DFT results

## aluminum gallium oxide Al3GaO6 (space group Cm)
GGA-PBEsol results
volume: 9.8 Å³ per atom

## Ge3C (space group P3m1), neutral Ge-on-C antisite defect (site 1 of 2), germanium-rich, 32 atoms/cell
GGA-PBE results
formation energy: 0.92 eV

## Si5C (space group I-4m2), (100) surface, 3.6 Å film, hydrogen-capped
GGA-PBEsol results
electron affinity: 3.48 eV

## cadmium mercury zinc telluride CdHgZnTe3 (space group Imm2), (010) slab, thickness t = 9.0 Å
HSE06@PBE results
theoretical band gap: 1.79 eV